Crystal	System	Functional	Remark	Energy of the transition state relative to the neutral dangling bond alone and H2 in the gas [eV]	Reaction energy from separated reactants to separated products [eV]
Si dangling bond back-bonded to two C and one O near the SiO₂/3C-SiC(001) interface	0.8 Å into the 3C-SiC from interface 1, total charge 0, reaction: Si• + H2 → Si-H + H	HSE06	one path at one site in one model; may include a change elsewhere in the stack; this method missed its lab check	1.54	1.10